Computed values

r²SCAN+rVV10 gives a free-standing (101) film of 8 cation layers cut from polar orthorhombic (Pca21) HfO2 (polar axis c, with 1 × (F⁻ added on the positive face and O replaced by F on the negative face) per 36 Å² cell) (remark: not checked against measurements; the bare film is only metastable) a per-pair energy of placing charges on the bare film's surfaces by reaction with HF and elimination of H$_2$O (negative means energetically favourable) of -4.518 eV and an ionisation energy change ΔIE from the bare film (bulk band-edge reference, two-face average) of 0.60 eV. one-shot HSE06 on r²SCAN+rVV10 orbitals and geometries predicts that a free-standing (101) slab of polar orthorhombic (Pca21) Hf$_{0.5}$Zr$_{0.5}$O$_2$ with 8 cation layers (polarization along the c axis, alternating Hf/Zr layers, per 37 Å² surface cell: 4 adsorbed H$_2$O per side, 1 H⁺ moved from the positive to the negative side) (remark: not checked against measurements; the bare film is only metastable) has a H$_2$O uptake energy per cell with respect to the clean slab (negative values favor uptake) of -9.581 eV. PBEsol on r²SCAN+rVV10 geometries gives a free-standing (101) slab of polar orthorhombic (Pca21) ZrO$_2$ with 4 cation layers (polar c axis, 1 O²⁻ moved from the negative face to the positive face per 1×2 surface supercell of 74 Å²) (remark: not checked against measurements; the bare film is only metastable; it may have no barrier to the lower form; only metastable) a per-pair energy of adding charges to the surfaces of the bare film (negative means energetically favourable) of -0.273 eV.